Calculated properties

vdW-DF-cx predicts that V substituting for W in WMoSe2Te2 (P3m1) (1 in 4) (remark: doubtful: it includes the strain energy of another functional's geometry) has a substitution energy of -0.70 eV. DFT (PBEsol) predicts that monoclinic TiTaSi4 (#13) has a density of states within about 0.4 eV of the Fermi level of 0.284 states/eV per atom. r2SCAN meta-GGA predicts that the (110) surface of Sr2SnBiP2 (P4mm) (9.4 Å film) has a density of states within about 0.2 eV of the Fermi level of 0.343 states/eV per atom. r2SCAN+rVV10 predicts that tetragonal MnIn2O4 (#141) has a largest spin moment on one atom of 4.080 μB. Measurements on Ta (bcc, Im-3m) find a mean surface energy of 2.8 J/m². r2SCAN+rVV10 gives the (110) surface of Ta (Im-3m) (7.0 Å film) (remark: doubtful: it includes the strain energy of another functional's geometry) a surface energy of 2.81 J/m². DFT (PBEsol) predicts that tetragonal AlInN2 (#115) has a density of 5.518 g/cm³, a mean distance to the nearest neighbour of 1.977 Å, a mean distance from In to its 4 nearest neighbours of 2.136 Å and a mean distance from Al to its 4 nearest neighbours of 1.924 Å. PBE0@PBE predicts that the (0001) surface of InGaO3 (R-3) (14.3 Å film) has an electron affinity of 4.05 eV. DFT (PBEsol) predicts that trigonal Y3Si2I (#164) has a density of states within about 0.4 eV of the Fermi level of 0.336 states/eV per atom.